DFT results

| compound | symmetry | system | functional | remark | m$_{h}$* (harmonic average over directions) [m_0] |
|---|---|---|---|---|---|
| tetragonal Rb$_{2}$CaMgSb$_{2}$ | P-4m2 | [001] axis strained uniaxially by -0.5% | PBEsol+D3 | doubtful | 0.835 |
| MgWN2 | P63/mmc | - | AM05 | - | 0.365 |